Calculated properties

the aqueous cleavage of the Si-H bond of Si(SiH3)3-H (a cluster model of silicon) by H2F3⁻, 3 further explicit waters, etchant at 1 mol/L, associative path by r2SCAN-D4/SMD//B3LYP-D4 (remark: this method missed its lab check; the change with temperature is unreliable) -> log10 of the per-bond transition state theory rate in s⁻¹ at 80 °C in 1 M etchant 0.5
GeH(SiH₃)₂-H + OH⁻ (aqueous Ge-H cleavage, SiGe cluster model), extra explicit H2O: 3, etchant: 1 mol/L, pathway: direct, no adduct by r2SCAN-D4/SMD//B3LYP-D4 (remark: this method missed its lab check; the change with temperature is unreliable; ωB97M-V's barriers for Ge and SiGe are far above those from measured etch rates) -> log10 of the per-bond transition state theory rate in s⁻¹ at 80 °C in 1 M etchant -5.2
aqueous cleavage of the Si-Si bond of SiH(OH)-SiH2 in the ring SiH(OH)(SiH2)4 (a cluster model of amorphous silicon) by water, extra explicit H2O: 3, medium: pure water, mechanism: direct with no adduct by r2SCAN-D4/SMD//B3LYP-D4 (remark: this method missed its lab check; the change with temperature is unreliable) -> base-10 logarithm of the per-bond Eyring rate (s⁻¹) in neat water at 80 °C -0.9, base-10 logarithm of the per-bond Eyring rate (s⁻¹) in neat water at 160 °C 0.0
aqueous cleavage of the Si-Si bond of Si(OSiH3)(SiH3)(OH)-SiH3 (a cluster model of silicon with oxygen) by HF, 3 extra explicit H2O, [etchant] = 1 M, associative pathway by LC-ωPBE-D3(BJ)/SMD//B3LYP-D4 (remark: this method missed its lab check; the change with temperature is unreliable) -> log10 of the per-bond transition state theory rate in s⁻¹ at 80 °C in 1 M etchant -2.0
aqueous cleavage of the Si-H bond of Si(OSiH3)3-H (a cluster model of silicon's native oxide) by HF with HCl, 3 additional explicit water molecules, 1 M preassociated etchant, associative pathway by LC-ωPBE-D3(BJ)/SMD//B3LYP-D4 (remark: this method missed its lab check; the change with temperature is unreliable) -> common logarithm of the transition-state theory (TST) rate per bond per second with 1 molar pre-associated etchant at 80 °C -1.8
aqueous-phase Si–N bond cleavage by H2O in the silicon nitride model cluster SiF₃-NHSiH₃, +3 explicit H2O, pure H2O, associative by DLPNO-CCSD(T)/CBS//B3LYP-D4 plus ωB97M-V/SMD solvation (remark: this method missed its lab check; the change with temperature is unreliable; ωB97M-V's Si-N barriers are far below those from measured etch rates) -> base-10 logarithm of the per-bond Eyring rate (s⁻¹) in neat water at 80 °C 7.1, base-10 logarithm of the per-bond Eyring rate (s⁻¹) in neat water at 160 °C 6.8
OH⁻-mediated Si–N bond breaking in the Si(NH₂)(OH)₂-NH₂ cluster model of silicon nitride in water, 3 extra explicit H2O, [etchant] = 1 M, associative pathway by r2SCAN-D4/SMD//B3LYP-D4 (remark: this method missed its lab check; the change with temperature is unreliable; ωB97M-V's Si-N barriers are far below those from measured etch rates) -> log10 of the per-bond transition state theory rate in s⁻¹ at 80 °C in 1 M etchant 4.7
the aqueous oxidation of the Si-H bond of SiH(SiH3)2-H (a cluster model of silicon) by HO2⁻, 1 further explicit water, etchant at 1 mol/L, multistep oxidation by PBE0-D3(BJ)/SMD//B3LYP-D4 (remark: this method missed its lab check; the change with temperature is unreliable; with so few waters the separated reactants lie too high, so the etchant seems too reactive) -> log10 of the per-bond transition state theory rate in s⁻¹ at 80 °C in 1 M etchant 3.4
breaking of the Si-O bond in a cluster model of SiO₂, Si(OH)₃-OSiH₃, on reaction with H₂SO₄ in the aqueous phase, 3 additional explicit water molecules, 1 M preassociated etchant, associative pathway by LC-ωPBE-D3(BJ)/SMD//B3LYP-D4 (remark: this method missed its lab check; the change with temperature is unreliable) -> common logarithm of the transition-state theory (TST) rate per bond per second with 1 molar pre-associated etchant at 80 °C 0.9, common logarithm of the transition-state theory (TST) rate per bond per second with 1 molar pre-associated etchant at 160 °C 1.2
splitting of the Ge–H bond in Ge(GeH₃)₂(OH)–H (a cluster mimicking Ge) on reaction with HF under aqueous conditions, extra explicit H2O: 3, etchant: 1 mol/L, pathway: direct, no adduct by LC-ωPBE-D3(BJ)/SMD//B3LYP-D4 (remark: this method missed its lab check; the change with temperature is unreliable; ωB97M-V's barriers for Ge and SiGe are far above those from measured etch rates) -> log10 of the per-bond transition state theory rate in s⁻¹ at 80 °C in 1 M etchant -8.0
the aqueous cleavage of the Si-Ge bond of Si(GeH3)(OH)2-GeH3 (a cluster model of SiGe) by HF2⁻ with NH4⁺, 3 further explicit waters, etchant at 1 mol/L, its parts already together, associative path by LC-ωPBE-D3(BJ)/SMD//B3LYP-D4 (remark: this method missed its lab check; the change with temperature is unreliable; ωB97M-V's barriers for Ge and SiGe are far above those from measured etch rates) -> common logarithm of the transition-state theory (TST) rate per bond per second with 1 molar pre-associated etchant at 80 °C 2.2
the aqueous cleavage of the Al-O bond of [Al(OH)3-OSi(OH)3]⁻ (a cluster model of a silicate of Al) by HF, 3 further explicit waters, etchant at 1 mol/L, a path on which the metal first binds the new group by LC-ωPBE-D3(BJ)/SMD//B3LYP-D4 (remark: this method missed its lab check; the change with temperature is unreliable; the metal has fewer neighbors than in many solids, so may react far more easily than its film; the metal may hold too few waters; ωB97M-V's barriers on metals are below measured ones; forms with a further bridge, which can be much lower, were left out) -> log10 of the per-bond transition state theory rate in s⁻¹ at 80 °C in 1 M etchant 3.0
Ge(SiH₃)₃-H + HF₂⁻ (aqueous Ge-H cleavage, SiGe cluster model), extra explicit H2O: 3, etchant: 1 mol/L, pathway: direct, no adduct by r2SCAN-D4/SMD//B3LYP-D4 (remark: this method missed its lab check; the change with temperature is unreliable; ωB97M-V's barriers for Ge and SiGe are far above those from measured etch rates) -> log10 of the per-bond transition state theory rate in s⁻¹ at 80 °C in 1 M etchant -7.3
wet-chemical oxidation of SiGe by aqueous H₂O₂ as modeled at the Si-Si bond of the Si(GeH₃)(SiH₃)(OH)-SiH₃ cluster, microsolvated by 3 additional H2O, c(etchant) = 1 mol/L, oxidation in multiple steps by LC-ωPBE-D3(BJ)/SMD//B3LYP-D4 (remark: this method missed its lab check; the change with temperature is unreliable) -> log10 of the per-bond transition state theory rate in s⁻¹ at 80 °C in 1 M etchant -7.6
aqueous cleavage of the Ti-N bond of Ti(OOH)(OH)2-NHTi(OH)3 (a cluster model of titanium nitride in peroxide) by HCl, reactants plus 3 explicit H2O, preformed etchant complex conc. 1 M, incoming group attaches to the metal first by LC-ωPBE-D3(BJ)/SMD//B3LYP-D4 (remark: this method missed its lab check; the change with temperature is unreliable; the metal has fewer neighbors than in many solids, so may react far more easily than its film; the metal may hold too few waters; ωB97M-V's barriers on metals are below measured ones; forms with a further bridge, which can be much lower, were left out) -> common logarithm of the transition-state theory (TST) rate per bond per second with 1 molar pre-associated etchant at 80 °C 6.8
aqueous reaction of HF with Si(NH₂)(OH)₂–NH₂ (a molecular model of silicon nitride) to cleave the Si–N linkage, 3 extra explicit H2O, [etchant] = 1 M, associative pathway by ωB97M-V/C-PCM//B3LYP-D4 (remark: this method missed its lab check; the change with temperature is unreliable; ωB97M-V's Si-N barriers are far below those from measured etch rates) -> log10 of the per-bond transition state theory rate in s⁻¹ at 80 °C in 1 M etchant 8.9
breaking of the silicon-silicon bond in SiH₂(OH)-Si(SiH₃)₃ (a molecular model of silicon) by the OH⁻ ion in water, 3 extra explicit H2O, [etchant] = 1 M, associative pathway by PBE0-D3(BJ)/SMD//B3LYP-D4 (remark: this method missed its lab check; the change with temperature is unreliable) -> log10 of the per-bond transition state theory rate in s⁻¹ at 80 °C in 1 M etchant 3.1
aqueous cleavage of the Si-N bond of Si(OPO(OH)2)(OH)2-NHSiH3 (a cluster model of nitride in phosphoric acid) by HF, 3 extra explicit H2O, [etchant] = 1 M, associative pathway by ωB97M-V/C-PCM//B3LYP-D4 (remark: this method missed its lab check; the change with temperature is unreliable; ωB97M-V's Si-N barriers are far below those from measured etch rates) -> log10 of the per-bond transition state theory rate in s⁻¹ at 80 °C in 1 M etchant 9.2
breaking of the Ge-H bond by aqueous OH⁻ in germanium modeled as the cluster Ge(GeH₃)₂F-H, 3 extra explicit H2O, [etchant] = 1 M, associative pathway by PBE0-D3(BJ)/SMD//B3LYP-D4 (remark: this method missed its lab check; the change with temperature is unreliable; rough, as its top isn't a saddle; ωB97M-V's barriers for Ge and SiGe are far above those from measured etch rates) -> log10 of the per-bond transition state theory rate in s⁻¹ at 80 °C in 1 M etchant -2.6
SiH₂(OH)-Si(GeH₃)₃ + HF reaction in water (Si-Si cleavage, SiGe cluster model), 3 extra explicit H2O, [etchant] = 1 M, associative pathway by PBE0-D3(BJ)/SMD//B3LYP-D4 (remark: this method missed its lab check; the change with temperature is unreliable) -> log10 of the per-bond transition state theory rate in s⁻¹ at 80 °C in 1 M etchant 1.5
reaction of the H₂F₃⁻ anion with Si(OSiH₃)₃–OH (model compound for SiO₂) that cleaves the Si–O linkage in water, 3 extra explicit H2O, [etchant] = 1 M, associative pathway by PBE0-D3(BJ)/SMD//B3LYP-D4 (remark: this method missed its lab check; the change with temperature is unreliable) -> log10 of the per-bond transition state theory rate in s⁻¹ at 80 °C in 1 M etchant 2.1
wet-etch step in which aqueous F⁻ together with NH₄⁺ breaks the Si-O bond of Si(OH)F₂-OSiH₃ (cluster model for SiO₂), 3 additional explicit water molecules, 1 M preassociated etchant, associative pathway by PBE0-D3(BJ)/SMD//B3LYP-D4 (remark: this method missed its lab check; the change with temperature is unreliable) -> common logarithm of the transition-state theory (TST) rate per bond per second with 1 molar pre-associated etchant at 80 °C 3.5
aqueous cleavage of the Si-O bond of Si(CH=CH2)(OH)2-OSiH3 (a cluster model of a low-k film or a silane's monolayer) by acid hydrolysis with H3O⁺, 3 extra explicit H2O, [etchant] = 1 M, associative pathway by r2SCAN-D4/SMD//B3LYP-D4 (remark: this method missed its lab check; the change with temperature is unreliable; a structure keeps a stray imaginary mode; probably too high, as the hydronium must stay beside the bond) -> log10 of the per-bond transition state theory rate in s⁻¹ at 80 °C in 1 M etchant -1.0, log10 of the per-bond transition state theory rate in s⁻¹ at 160 °C in 1 M etchant -0.3
reaction of the OH⁻ anion with Si(NH₂)₃–N(CH₃)₂ (model compound for SiCN) that cleaves the Si–N linkage in water, 3 extra explicit H2O, [etchant] = 1 M, associative pathway by PBE0-D3(BJ)/SMD//B3LYP-D4 (remark: this method missed its lab check; the change with temperature is unreliable; ωB97M-V's Si-N barriers are far below those from measured etch rates) -> log10 of the per-bond transition state theory rate in s⁻¹ at 80 °C in 1 M etchant 0.8